{"formula": "MnCo3", "sg": "I4/mmm", "case": "(100) surface, 6.9 Å film", "xc": "MACE-MPA-0 (machine-learned potential)", "γ_surf [J m⁻²]": 2.32}
{"formula": "(0 1 0) La₆C₂N surface", "sg": "No. 12", "case": "3.6 Å thin film", "xc": "DFT (PBEsol)", "γ_surf [J m⁻²]": 0.78}
{"formula": "YVGe", "sg": "P4/nmm", "case": "(001) surface, 7.6 Å film", "xc": "r2SCAN+D3(BJ)", "γ_surf [J m⁻²]": 1.17}
{"formula": "(1 1 0) Mo₅V₄ surface", "sg": "No. 139", "case": "19.4 Å thin film", "xc": "HSEsol", "remark": "doubtful: it includes the strain energy of another functional's geometry", "γ_surf [J m⁻²]": 3.21}
{"formula": "(1 0 0) SnBe₂SiP₄ surface", "sg": "No. 82", "case": "7.8 Å thin film", "xc": "SCAN+rVV10", "remark": "doubtful: it includes the strain energy of another functional's geometry", "γ_surf [J m⁻²]": 1.37}
{"formula": "(1 0 0) W₂Nb surface", "sg": "No. 65", "case": "6.4 Å thin film", "xc": "DFT (PBEsol)", "γ_surf [J m⁻²]": 3.95}
{"formula": "(1 0 1) BiSn₂Ga₂ surface", "sg": "No. 139", "case": "3.8 Å thin film", "xc": "DFT-LDA", "remark": "doubtful: it includes the strain energy of another functional's geometry", "γ_surf [J m⁻²]": 0.62}
{"formula": "(1 1 0) Zn₃Sr₂ surface", "sg": "No. 64", "case": "9.9 Å thin film", "xc": "r2SCAN-L", "remark": "doubtful: it includes the strain energy of another functional's geometry", "γ_surf [J m⁻²]": 0.57}
{"formula": "(0 0 1) VNaF₄ surface", "sg": "No. 14", "case": "11.0 Å thin film", "xc": "DFT (r2SCAN)", "γ_surf [J m⁻²]": 0.56}
{"formula": "(101̄0) MoHf₅N₆ surface", "sg": "No. 189", "case": "9.2 Å thin film", "xc": "DFT (r2SCAN)", "γ_surf [J m⁻²]": 2.63}
{"formula": "(0 0 1) InIrO₄ surface", "sg": "No. 13", "case": "10.6 Å thin film", "xc": "SCAN+rVV10", "remark": "doubtful: it includes the strain energy of another functional's geometry", "γ_surf [J m⁻²]": 1.58}
{"formula": "(112̄0) SnAu₂Sb surface", "sg": "No. 166", "case": "6.1 Å thin film", "xc": "DFT (r2SCAN)", "γ_surf [J m⁻²]": 0.61}
{"formula": "(3 1 1) L12 SnPt₃ surface", "sg": "No. 221", "case": "4.8 Å thin film", "xc": "DFT-LDA", "remark": "doubtful: it includes the strain energy of another functional's geometry", "γ_surf [J m⁻²]": 1.92}
{"formula": "MgYRh", "sg": "P-62m", "case": "(10-10) surface, 6.3 Å film", "xc": "PET-OMAD-S (machine-learned potential)", "γ_surf [J m⁻²]": 1.25}
{"formula": "(0 0 1) ZnCu₃Pt surface", "sg": "No. 12", "case": "16.5 Å thin film", "xc": "DFT (r2SCAN)", "γ_surf [J m⁻²]": 1.44}
{"formula": "(1 0 0) IrMnCaGe₂ surface", "sg": "No. 119", "case": "4.0 Å thin film", "xc": "hybrid DFT (HSE06)", "remark": "doubtful: it includes the strain energy of another functional's geometry", "γ_surf [J m⁻²]": 1.07}
{"formula": "(1 0 0) CaSr₆Ba₂ surface", "sg": "No. 12", "case": "12.6 Å thin film", "xc": "DFT (PBEsol)", "γ_surf [J m⁻²]": 0.46}
{"formula": "(1 1 0) AlCuNiNb surface", "sg": "No. 216", "case": "4.2 Å thin film", "xc": "SevenNet-0 (machine-learned potential)", "γ_surf [J m⁻²]": 1.59}
{"formula": "(0 1 0) Co₄IrRu surface", "sg": "No. 38", "case": "5.2 Å thin film", "xc": "SevenNet-0 (machine-learned potential)", "γ_surf [J m⁻²]": 2.70}
{"formula": "(0 1 0) Mo₂W₃ surface", "sg": "No. 69", "case": "6.7 Å thin film", "xc": "DFT (PBEsol)", "γ_surf [J m⁻²]": 3.47}
{"formula": "(0 1 0) CN surface", "sg": "No. 58", "case": "15.8 Å thin film", "xc": "DFT-LDA", "remark": "doubtful: it includes the strain energy of another functional's geometry", "γ_surf [J m⁻²]": 2.30}
{"formula": "Mg3ZnAl", "sg": "C2/m", "case": "(001) surface, 8.3 Å film", "xc": "rev-vdW-DF2", "remark": "doubtful: it includes the strain energy of another functional's geometry", "γ_surf [J m⁻²]": 0.87}
{"formula": "(112̄0) Mg₃N₂ surface", "sg": "No. 167", "case": "5.4 Å thin film", "xc": "r2SCAN+D3(BJ)", "γ_surf [J m⁻²]": 1.91}
{"formula": "(1 0 1) Ni₄LaSi₂ surface", "sg": "No. 140", "case": "7.7 Å thin film", "xc": "DFT (r2SCAN)", "γ_surf [J m⁻²]": 1.65}
{"formula": "(0 0 1) BiIrTe surface", "sg": "No. 198", "case": "6.5 Å thin film", "xc": "DFT (r2SCAN)", "γ_surf [J m⁻²]": 0.82}
{"formula": "(0001) PtRh₂ surface", "sg": "No. 164", "case": "13.2 Å thin film", "xc": "SevenNet-l3i5 (machine-learned potential)", "γ_surf [J m⁻²]": 1.65}
{"formula": "(1 1 0) CaSr₂ surface", "sg": "No. 139", "case": "8.7 Å thin film", "xc": "HSE12", "remark": "doubtful: it includes the strain energy of another functional's geometry", "γ_surf [J m⁻²]": 0.36}
{"formula": "(0 0 1) IrBaO₅ surface", "sg": "No. 2", "case": "13.2 Å thin film", "xc": "MACE-MPA-0 (machine-learned potential)", "γ_surf [J m⁻²]": 0.27}
{"formula": "TbAg2Si2", "sg": "I4/mmm", "case": "(100) surface, 4.1 Å film", "xc": "PBEsol+SOC", "γ_surf [J m⁻²]": 1.41}
{"formula": "(1 1 0) Mo₅WNb₄ surface", "sg": "No. 123", "case": "9.0 Å thin film", "xc": "hybrid DFT (HSE06)", "remark": "doubtful: it includes the strain energy of another functional's geometry", "γ_surf [J m⁻²]": 2.96}
{"formula": "(1 0 0) Al₅AuPtSr surface", "sg": "No. 44", "case": "8.2 Å thin film", "xc": "DFT (PBEsol)", "γ_surf [J m⁻²]": 1.27}
{"formula": "(112̄0) In₂Mg₂Ca₂Ba surface", "sg": "No. 166", "case": "7.6 Å thin film", "xc": "DFT (PBEsol)", "γ_surf [J m⁻²]": 0.71}